crystal; case; functional; remark; intensity-weighted average harmonic wavenumber [cm⁻¹]
α-cristobalite SiO2(101) with 4.9 single silanols per nm²; band of the antisymmetric C-H stretch of CH3 bonded to Si (6 modes per cell) at the reacting site before the step O-SiMe3* + SiCl4 → O-SiCl3* + SiMe3Cl (earlier: SiMe3(NMe2) binds at O-H and loses NMe2 as HNMe2), 1.6 nm² cell; HSE06-D3(BJ); such values missed their lab check in r2SCAN+rVV10; 3123